HSE06 ΔSCF on r²SCAN+rVV10 geometries gives an N atom (in C4H13N2Si; bonded to 2 C and Si, and to Hf of the surface) of the adsorbed product of the step O-H* + SiH(NMe2)3 → O-SiH(NMe2)2* + HNMe2 on hydroxyl-terminated monoclinic HfO2 (-111) (terminal OH: 2.3 nm⁻², bridging OH: 2.3 nm⁻², H2O: 2.3 nm⁻²) (θ = 0.76 nm⁻²) (remark: its lab check passed, but had no case like this; the product may have lower forms) a binding energy E_b of the nitrogen 1s level with respect to the vacuum level of the surface without adsorbates (calibrated to one measured line) of 403.74 eV.
HSE06 ΔSCF on r²SCAN+rVV10 geometries gives a surface N atom (bonded to 3 Si; 0.4 Å below the adsorbate-free surface's top heavy atom; N-Si 1.72 to 1.87 Å) beside reacted MoF6 (split into F3Mo (on N) and 3 × F (on Si)) on bare (0001)-oriented β-Si3N4 surface (θ = 0.67 nm⁻²) (remark: its lab check passed, but had no case like this; the surface is metastable, as it has a lower form; other products may be lower) a binding energy E_b of the nitrogen 1s level with respect to the vacuum level of the surface without adsorbates (calibrated to one measured line) of 402.61 eV and a nitrogen 1s core-electron binding energy shift (ΔCEBE) from the same level in the substrate of -0.05 eV.